Within hybrid DFT (HSE06), a substitutional Zn atom next to a Fe interstitial (Zn_Si–Fe_i) in Si-I (charge -1, spin 3/2, about C3v symmetry, nucleus: Fe with 1 Zn at 2.46 Å and 9 Si at 2.46 to 2.81 Å, part of the defect and with the most spin) is found to have a Voronoi atomic spin population ρ of 2.818 electrons, a s contribution to the site's PAW-sphere spin magnetisation of 0.018 electrons, a site-projected net spin of p character (PAW sphere) of 0.018 electrons and an atomic d spin population ρd (PAW sphere) of 2.744 electrons.